r²SCAN on r²SCAN+rVV10 geometries gives the reaction Si-Si + NH3 → Si-NH2 + H-Si of one molecule with one Si-Si bond in non-crystalline SiOₓ of composition x = 1.5 (Si44O66 cell) (at one 2.42 Å bond picked for a low transition state, with the attacked Si bonded to 2 O and 2 Si, and the leaving Si to 2 O and 2 Si at angles of 101°, 105° and 125° to the bond) (remark: barely checked against measurements; the glass is a bond-switching model; other bonds change too; probably about 0.2 eV too low, to judge by coupled cluster on molecules; includes the molecule's move from another atom, where it may react more easily; the search may have missed a lower form) an activation energy relative to the molecule's lowest-energy state next to the bond of 2.08 eV. HSE06-D3(BJ)//r²SCAN+rVV10 with a ωB97M-V cluster correction gives the reaction H* + H* → H2(g) (recombinative desorption) at the two atoms of the upper terrace's last dimer (Ge-H and Ge-H) on Si(001)-(2×1):H with rebonded SB steps (4.73 nm² cell) (remark: r2SCAN+rVV10 missed its lab check on barriers) an activation energy barrier (E_a) of 2.44 eV and a reverse activation barrier measured from the adsorbed final state of 0.91 eV. HSE06-D3(BJ)//r²SCAN+rVV10 gives the reaction O-Ru(EtCp)* + H2 → O-RuH* + EtCpH (co-reactant's ligand exchange; following O-H* + Ru(EtCp)(dmpd) → O-Ru(EtCp)* + Hdmpd; the grafted Ru is bonded to one O and one OH of the surface; dmpd = 2,4-dimethylpentadienyl) on α-cristobalite SiO2(101) terminated by 4.9 non-geminal single silanol groups per nm² (1.63 nm² cell) (remark: r2SCAN+rVV10 missed its lab check on barriers; a higher saddle may lie on the way; a lower path may exist; a spin crossing wasn't calculated; the products lie above the transition state; the reference surface relaxed to a lower form; the saddle covers only part of the step) an E_a from the adsorbed state of 0.41 eV, a saddle-point energy relative to the separated reactants of 0.02 eV and an energetic span δE, max(E_j − E_i) with state j after state i, desorption included of 3.28 eV. optB88-vdW//r²SCAN+rVV10 predicts that the reaction O-H* + PCl3 → O-PCl2* + HCl on NH2/OH/NH-terminated amorphous Si2N2O (1.7, 3.4 and 3.4 groups/nm², respectively) (1.18 nm² cell) (remark: r2SCAN+rVV10 missed its lab check on barriers; its edge-sharing tetrahedra may be unusually reactive; one patch of a glass that a learned potential made; the slab has a lower form) has an activation barrier relative to the adsorbed state of 0.96 eV and an E_TS − E(separated reactants) of 0.29 eV.